Computed values

HISS predicts that an O vacancy near the interface of orthorhombic HfO2(100) on amorphous SiO2 (0.7 Å into the orthorhombic HfO2 from interface 1, at a site bonded to 2 Hf, Fermi level at the VBM of orthorhombic HfO2, against O2 molecules) (remark: one site in one model; a lower state of another sort isn't counted; not checked against measurements) has a formation energy (charge +2) of -3.76 eV.
r2SCAN on r2SCAN+rVV10 geometries predicts that a surface O atom (bonded to H and Si, and to Fe of the adsorbate; level with the adsorbate-free surface's top heavy atom) beside the adsorbed product of the step O-Fe(C5H5)* + O3 → O-Fe(C5H5O3)* (earlier: FeCp2 binds at O-H and loses Cp as CpH) on α-cristobalite SiO2(101) with 4.9 single silanols per nm² (coverage 0.61 per nm²) (remark: the product may have lower forms; less sure, as electrons probably drifted into a level that the hole pulls down) has a Bader charge of O (with the core hole, counting its charge) of -0.89 e.
r2SCAN+rVV10 gives a shorted FeCAP made of (001)-oriented Pca21 HfO₂ and Mo(110) electrodes (8 cation planes thick, bcc Mo strained to fit the film, abrupt single-domain model, polarization counted from cubic fluorite, with 1 O added for each outermost cation at its top interface) (remark: not checked against measurements; an energy is sensitive to the k-mesh) an energy difference between the polarities (polarized up minus down) of -0.34 J/m².
HSE06 on r2SCAN geometries predicts that an O atom (bonded to 5 Zn; to 4 Zn without the defect; 2.70 Å from the defect) at an O vacancy (charge 0; the missing O was bonded to 4 Zn; nearest metals Zn at 1.6 Å, Zn at 1.8 Å, Zn at 1.8 Å, Zn at 2.2 Å and Zn at 2.7 Å) in amorphous oxide of In and Zn in the atomic ratio 1:5 (remark: such values missed their lab check; a learned potential made the glass; it may ionize in a larger cell) has a quadrupole coupling C_Q of ¹⁷O of 3.04 MHz.
r2SCAN+rVV10//rev-vdW-DF2 gives solid Mn(hfac)2(C3H6O)2 (C3H6O has SMILES CC(C)=O) (molecular crystal, space group Cc, an ordered model of a disordered crystal) (remark: the same calculation in rev-vdW-DF2 missed its lab check on differences between like compounds) a static sublimation energy (no vibrations) of 179.0 kJ/mol and a sublimation enthalpy at 298 K of 173.1 kJ/mol.
DFT-HSE06 predicts that the (Be_C + V_C) complex in carbon (C) in Fd3̄m (charge -2, spin 1, about C3v symmetry, nucleus: C with 4 C at 1.54 Å, 2.46 Å from the atom with the most spin, mean of 6 alike) has an isotropic ¹³C hyperfine coupling a of 12.3 MHz, an axial ¹³C hyperfine coupling b (A∥ = a + 2b) of 1.81 MHz, a net spin on the atom (in its Voronoi cell) of 0.027 electrons, a net s spin on the atom (in its PAW sphere) of 0.004 electrons and a net p spin on the atom (in its PAW sphere) of 0.017 electrons.
HSE06 on r2SCAN geometries gives C-doped AlP (F-43m, 6.25% of Al sites substituted, 1.5×10²¹ cm⁻³) (regularly spaced neutral dopants, constrained to the pristine r2SCAN cell, no SO coupling) (remark: not checked against measurements; other states lie between the host-like edges) a calculated change in the band gap on doping (between the host-like band edges) of -0.057 eV and a calculated gap between the doped cell's filled and empty bands (at the sampled k-points) of 0.232 eV.
r2SCAN molecular dynamics gives the Si PKA in disilicon dinitride oxide (Si₂N₂O) (sinoite structure, c < b < a, PKA bonded to 3 N and 1 O, 200-atom cell, 0 K, recoil along [-1 -0.34 0.94], 36° from the nearest bond direction, impact parameter 0.9 Å to the N atom 3.8 Å ahead) (remark: this method missed its lab check in oxides; from the kinematics of one head-on collision with a free atom) a minimum H ion energy to give the threshold recoil (for any lasting damage) of 232 eV, a minimum He ion energy to give the threshold recoil (for any lasting damage) of 71.2 eV, a minimum B ion energy to give the threshold recoil (for any lasting damage) of 38.7 eV, a minimum F ion energy to give the threshold recoil (for any lasting damage) of 32.3 eV, a minimum Ar ion energy to give the threshold recoil (for any lasting damage) of 32.1 eV and a minimum As ion energy to give the threshold recoil (for any lasting damage) of 39.2 eV.